Calculated properties

1. AlN(101̄0), 10.8 Å slab: PBEsol electron affinity 3.0 eV [experiment: AlN (P63mc): electron affinity 1.9 eV]
2. Mo₂SeSTe₂, two-dimensional crystal: PBEsol (remark: doubtful) electron affinity 4.4 eV
3. ordered Na₀.₅Li₀.₅Cl(112̄0) in R3̄m, rhombohedral, 7.5 Å slab: PBE+D3(BJ) electron affinity 1.9 eV
4. rutile GeO2 in P42/mnm, (100) surface, 13.3 Å film: HSE06@PBE electron affinity 6.0 eV
5. PtSnS₂Se₂ in Pm, monoclinic, two-dimensional crystal, thickness 1 layer: PBE+D3(BJ) (remark: doubtful) electron affinity 5.0 eV
6. GaP(110), 7.8 Å slab: PBE0@PBE electron affinity 3.5 eV [experiment: electron affinity 3.45 eV (single crystal, (110) face, cleaved surface, approximate preliminary value, photoemission)]
7. zinc-blende GaSb in F-43m, (110) surface, 8.6 Å film: LDA electron affinity 4.2 eV [experiment: electron affinity 4.06 eV (single crystal, (110) face, photoelectric threshold minus gap)]
8. PtTiSe₂Te₂, two-dimensional crystal: HSE06 (remark: doubtful) electron affinity 4.4 eV
9. TiO₂(001) in Pnma, orthorhombic, 4.5 Å slab: rSCAN electron affinity 4.2 eV [experiment: TiO2 (phase not stated): electron affinity 4.1 eV (from conduction band minimum versus vacuum)]
10. InN, (110) slab, approximately 11 Å thick, with Al on the outermost In sites: PBEsol electron affinity 5.0 eV
11. CsHClF(010) in Ima2, orthorhombic, 6.9 Å slab: LDA electron affinity 2.0 eV
12. AlSc₅N₆(100) in C2/m, monoclinic, 6.7 Å slab: PW91 electron affinity 2.8 eV
13. WZ GaAs(112̄0), 6.0 Å slab: PBE+D3 electron affinity 4.5 eV [experiment: GaAs (F-43m): electron affinity 4.07 eV (300 K)]
14. Si2CGe in P3m1, (11-20) surface, 6.8 Å film: LDA electron affinity 4.7 eV
15. MgZnSSe in P3m1, (11-20) surface, 6.0 Å film: PBE0@PBE electron affinity 2.8 eV
16. PbMgS₂(010) in Pmmn, orthorhombic, 17.1 Å slab: r2SCAN+rVV10 electron affinity 3.0 eV